Calculated properties

## thermal ALD of rhodium on Rh(111) with [RhCl(PF3)2]2 as the precursor, followed by O2 and then NH3, doses: 10 Pa for 2 s then 100 Pa for 10 s then 100 Pa for 10 s, with 5 s purges
a mean-field microkinetic model on optB88-vdW//rev-vdW-DF2 (worse than guessing on published processes) results
remark: this model missed its lab check; self-limited growth
net Rh growth per cycle (300 °C): 7.7 atoms/nm²
net Rh growth per cycle (400 °C): 8.5 atoms/nm²